Computed values

| Crystal | Case | Method | Remark | Result |
|---|---|---|---|---|
| Cl⁻ binding to [Ce(H2O)8]³⁺ in water to give [CeCl(H2O)7]²⁺ and H2O | - | r²SCAN-D4/SMD//B3LYP-D4 with 12 explicit outer waters | the same calculation in ωB97M-V/SMD missed its lab check; the method's mean absolute error on like measurements is 1.9 log units; Ce's f orbital was held fixed, which can move it by several kJ/mol | log10 of the association constant at 25 °C -2.3 |
| body-centered cubic Mo | vacancy–Pt complex (Va_Mo–Pt_Mo), in the lowest form on its migration path | RPBE | a rival form or path lies close; the same calculation in PBEsol missed its lab check | minimum principal component of the elastic dipole tensor (positive = expansive) -11.9 eV; intermediate eigenvalue of the elastic dipole tensor (positive for lattice expansion) -9.2 eV; largest eigenvalue of the defect force-dipole tensor (positive when the defect expands the lattice) -9.2 eV |
| W-for-Hf substitution in amorphous Hf41Si11N48 | mean over sites | PBEsol on r²SCAN geometries | not checked against measurements; a learned potential made the glass; sites were chosen for an easy hop of the host's atom | attractive interaction energy with a neighbouring Hf vacancy (negative if repulsive) -0.25 eV |
| the gas-phase dissociation SiEt3 → SiEt2 + C2H5 | - | PBE0-D3(BJ)//ωB97X-D3(BJ) | not checked against measurements | BDE at 0 K 2.62 eV |